Calculated properties

According to GAM, a neutral Sn vacancy in La3RhIn3Sn2 (P31m) (27-atom cell, from the pure elements) (remark: doubtful: it includes the strain energy of another functional's geometry) has an E_form of 1.55 eV.